First-principles data

We ran LAK on r²SCAN geometries on InGaZnO4:Ge (R3m, 25% substitution on the Ga site, [Ge] = 3.1×10²¹ cm⁻³) (crystal with separate Ga and Zn layers, neutral dopants in a periodic supercell, undoped r2SCAN lattice parameters, without SOC) (remark: not checked against measurements) and found that its dopant scattering potential for electrons (rms matrix element times cell volume, between states 1.12 Å⁻¹ apart and 2.69 eV from the band edge) is 59 eV Å³. We ran LAK on r²SCAN geometries on ZnO (P63mc) with Lu on 6.25% of the Zn sites (2.6×10²¹ cm⁻³) (periodic array of neutral dopants, at the undoped r2SCAN lattice, no spin-orbit coupling) (remark: not checked against measurements) and found that its dopant scattering potential for electrons (rms matrix element times cell volume, between states 0.60 Å⁻¹ apart and 1.05 eV from the band edge) is 22 eV Å³.